| formula | symmetry | case | theory | remark | κ_L (300 K, massless defect, IFC perturbation only) [W/(m·K)] |
|---|---|---|---|---|---|
| C (carbon) | Fd-3m | Si_i, charge -1, 1 unpaired electron, no free-carrier scattering, 1e20 defects/cm³ | PBEsol (partly with r2SCAN force constants) + T-matrix and Boltzmann transport | the same calculation in r2SCAN missed its lab check on dopants that give free carriers; leaves out scattering by the defect's spin or reorientation; from a small supercell, whose images affect the defect strongly | 575 |